Computed values

When polar Pca2₁ HfO2 containing Y on 12.5% of cation sites together with compensating O-site vacancies on 3.12% of O sites (clamped to the polar phase's (111) plane at 0% biaxial strain, in its own lowest orientation, one quasi-random Hf28Y4O62 cell) is calculated with r2SCAN+rVV10 (remark: not checked against measurements), the energy above the polar Pca2_1 film is 0.0 meV per formula unit.

When substitutional calcium on the zirconium site paired with substitutional carbon on the oxygen site in monoclinic ZrO2 (charge -1, spin 1/2, on the O site with 3 Zr at a mean 2.09 Å, about C1 symmetry, nucleus: O with 3 Zr at 2.06 to 2.10 Å, 2.77 Å from the atom with the most spin) is calculated with hybrid DFT (HSE06), the isotropic hyperfine parameter a for ¹⁷O is -12.8 MHz, the A_dip(¹⁷O) (A∥ = A_iso + 2A_dip) is -4.40 MHz, the eQV_zz/h at the ¹⁷O nucleus is -0.83 MHz, the EFG asymmetry parameter η is 0.77, the local spin population from Voronoi analysis is 0.029 electrons and the spin-up minus spin-down s occupation in the atom's PAW sphere is 0.002 electrons.

When the V_P-F complex near the interface of Al2O3 on In-terminated InP(001) (2.0 Å into the InP from interface 1, the upper cation-terminated (001) face of InP against Al2O3) is calculated with hybrid DFT (HSE06) (remark: one site in one model; includes a wider rearrangement of the stack; its depth differs with its charge; not checked against measurements), the ΔEb (positive if bound) with respect to F_i 9.1 Å deep in the InP, EF at midgap(InP) is 1.78 eV and the binding energy (positive if bound) relative to interstitial F 9.1 Å into the InP, Fermi level at the CBM of InP is 1.60 eV.

When the gas-phase silylation reaction VOCl3 + SiH2Cl2 → VO(SiHCl2)Cl2 + HCl is calculated with ωB97X-D3(BJ), the entropy of the singlet transition state relative to the separated reactants at 298 K and 1 bar is -159.8 J/(mol K) and the ZPE(TS) − ΣZPE(isolated reactants) for the singlet path is -5.3 kJ/mol.

We ran HISS on O interstitial near the interface between Al2O3 and As-terminated In0.5Ga0.5As(001) (3.1 Å into the In0.5Ga0.5As from interface 1, the upper As-terminated (001) face of In0.5Ga0.5As against Al2O3, bonded to 1 As + 1 Ga at charge 0, bonded to 1 Al + 1 Ga at charge -2) (remark: one site in one model; shallow levels aren't counted; its depth differs with its charge) and found that its energetically favoured charge state with EF at the top of the In0.5Ga0.5As valence band is 0.00 e and its stable defect charge state at EF = EC of In0.5Ga0.5As is -2 e.

We ran HSE06 at r2SCAN's lattice on substitutional vanadium on the silicon site paired with carbon on the silicon site in 4H-SiC in #186 (4H polytype, charge -1, C1 symmetry) (remark: the defect has a further local mode, which wasn't calculated) and found that its average distance between the defect C atom and 2 neighboring C atoms (96-site supercell, single k-point) is 1.629 Å.

We ran DFT (r2SCAN) on a Ga atom (with a share of the trapped electrons; neighbours O at 1.84, 1.95 and 2.07 Å; nearest metal Ga at 2.64 Å; 1.54 Å from the defect) at an O vacancy (charge 0; the missing O was bonded to 3 Ga; nearest metals Ga at 1.4 Å, Ga at 1.5 Å, Ga at 2.8 Å, Ga at 3.4 Å and Ga at 3.6 Å) in non-crystalline Ga-Zn oxide of metal composition Ga:Zn = 2:1 (remark: not checked against measurements; a learned potential made the glass; includes a lasting rearrangement of the glass; with the core hole its sign may differ) and found that its initial-state Ga 1s core-level binding energy shift relative to the Ga average in the defect-free film is 0.01 eV and its initial-state ΔBE(Ga 1s) vs. the same atom without the defect is -0.11 eV.

When the reaction O-H* + O-WCl5* → (O)2WCl4* + HCl (later ligand exchange; following O-H* + WCl6 → O-WCl5* + HCl; the grafted W is bonded to one O of the surface) on amorphous SiO2 surface bearing 4.1 OH groups per nm² (1.45 nm² cell) is calculated with transition-state theory on rev-vdW-DF2//r2SCAN+rVV10 (remark: r2SCAN+rVV10 missed its lab check on barriers; may be largely strain; one patch of a glass that a learned potential made), the log10 of the rate coefficient for crossing the barrier, in s⁻¹, at 100 °C is -10.8, the log10 of the rate coefficient for crossing the barrier, in s⁻¹, at 200 °C is -6.0, the log10 of the rate coefficient for crossing the barrier, in s⁻¹, at 300 °C is -2.8 and the log10 of the rate coefficient for crossing the barrier, in s⁻¹, at 400 °C is -0.7.

We ran hybrid DFT (HSE06) on interstitial hydrogen paired with an indium substitutional in Ge (in its lowest form at each charge) and found that its ΔE^f (q = 0, hydrostatic, ΔV/V0 = -1.5%) is 141 meV, its ΔE^f (q = 0, hydrostatic, ΔV/V0 = +1.5%) is -139 meV, its E_f(ε) − E_f(0) for charge state q = 0, biaxial strain ε = -2% in the (001) plane, most favorable orientation is 216 meV and its change in defect formation energy at -1% strain under uniaxial stress along [110] for charge state 0, most favorable orientation is 49 meV.

We ran DFT (r2SCAN) on substitutional silicon on the gallium site in ordered Ga0.875Al0.125As in #216 (an ordered alloy, on the 4a site with 4 As neighbours at a mean 2.46 Å) and found that its silicon Bader net charge at a total defect charge of +1 is 1.18 e.

When the aqueous oxidation of the Ge-Ge bond of GeH(GeH3)(OH)-GeH3 (a cluster model of germanium) by H2SO5 (3 further explicit waters, etchant at 1 mol/L, its parts already together, multistep oxidation) is calculated with r2SCAN-D4/SMD//B3LYP-D4 (remark: this method missed its lab check; the change with temperature is unreliable; B3LYP-D4 and ωB97M-V disagree, so the saddle may be misplaced; ωB97M-V's barriers for Ge and SiGe are far above those from measured etch rates), the log10 of the per-bond transition state theory rate in s⁻¹ at 80 °C with 1 M preformed etchant complex is 2.9 and the log10 of the per-bond transition state theory rate in s⁻¹ at 130 °C with 1 M preformed etchant complex is 3.1.

When an In atom (bonded to 5 O; 3.43 Å from the defect) at interstitial H (charge +1; as a hydroxyl; nearest metals Ga at 2.3 Å, Ga at 2.7 Å, In at 2.7 Å, Ga at 2.8 Å and Ga at 2.9 Å) in non-crystalline In-Ga oxide of metal composition In:Ga = 1:2 is calculated with DFT (r2SCAN) (remark: such values missed their lab check, which had only other elements; a learned potential made the glass; includes a lasting rearrangement of the glass), the ¹¹⁵In quadrupolar coupling constant C_Q is 175 MHz and the EFG asymmetry parameter η is 0.80.

We ran r2SCAN molecular dynamics on the recoil ejection of AlF from the surface of initially clean Al(110) surface with F at a coverage of 6.7 × 10¹⁴ cm⁻² (kick along the outward normal to the group AlF as a whole, which has 4 Al-F bonds to the surface and whose Al lies 1.64 Å below the highest atom, 0.90 nm² cell at 0 K) (remark: this method missed its lab check on differences between elements' cohesive energies; the threshold for a recoil of one of its atoms alone could be quite different) and found that its recoil energy at the ejection threshold is 7.88 eV and its threshold recoil energy as a multiple of the removal energy without relaxation is 1.17.

We ran HSE06-D3(BJ)//r2SCAN+rVV10 on the reaction PH3(g) → PH2* + H* (dissociative adsorption; PH2 goes to the In atom and H to the Sb atom) at two bonded surface atoms (bare In and bare Sb) on InSb(110) clean surface (1.80 nm² cell) (remark: r2SCAN+rVV10 missed its lab check on barriers) and found that its activation energy with respect to the adsorbed reactant is 1.55 eV, its transition-state energy relative to the separated reactants is 0.75 eV and its reverse barrier height Eb,rev is 1.13 eV.

We ran B2GP-PLYP-D3(BJ)//ωB97X-D3(BJ) on the gas-phase dissociative ionization e⁻ + MnCp(CO)(PF3) → MnCp(PF3) + CO⁺ + 2 e⁻ (remark: not checked against measurements; a ground state's spin is unsure; spin-contaminated) and found that its thermodynamic threshold energy at 0 K is 15.85 eV.

When the gas-phase ligand-exchange reaction SiF4 + SiH2I2 → SiF3I + SiH2FI is calculated with PW6B95-D3(BJ)//ωB97X-D3(BJ) (remark: not checked against measurements), the heat of reaction ΔH at 298 K is 27.2 kJ/mol.